Simulation summary

Task: estimate the r2SCAN+rVV10 result for triclinic Cl5 O4 Re2 (P1, no. 1) (+1.5% biaxial strain in the (001) plane).
Answer: largest atomic spin magnetic moment 0.783 Bohr magnetons, total energy per atom referenced to zero strain 0.253 meV atom⁻¹ and mean biaxial stress (tension positive) 0.272 GPa